DFT results

With PBE0-D3(BJ), we obtain for the gas-phase reaction SnCl3(NEt2) → SnCl3(NHEt) + C2H4 (remark: not checked against measurements) a single-step enthalpy barrier at 298 K of 256.9 kJ/mol and a molar entropy of activation for one step at 298 K and 1 bar of 3 J/(mol K).